Calculated properties

Calculations on ordered Sn0.5Ge0.5 in C2/m with PBEsol yield a shortest Sn–X distance (X any atom) of 2.841 Å.

With PBE, we obtain for ordered Si0.5Sn0.5 in Cm a shortest Sn–X distance (X any atom) of 2.725 Å.

With PBEsol, we obtain for InSn in C2/m a shortest Sn–X distance (X any atom) of 3.287 Å.

With PBE, we obtain for K2SnBr6 in P21/c a shortest Sn–X distance (X any atom) of 2.649 Å.